Formula, Symmetry, Case, Theory, Result, experiment
C1 N4 Nb3 Ta2, I4/mmm, "(110) slab, 6.6 Å thick film", r2SCAN, density of states within about 0.2 eV of the Fermi level 0.558 states/eV per atom, -
ordered In0.75Ga0.25As0.5Sb0.5, P-4m2, "neutral antimony vacancy (V_Sb), 32-atom simulation cell, with respect to the elemental phases", PBE, defect formation energy 2.22 eV, -
WZ aluminium arsenide, -, "(10-10) slab, 10.5 Å thick film", HSE06@PBE, electron affinity 3.46 eV, AlAs (F-43m): electron affinity = 3.5 eV (approximate value)
cuprostibite (dicopper antimonide), -, "(001) slab, 12.3 Å thick film", r2SCAN+SOC, work function 4.66 eV, -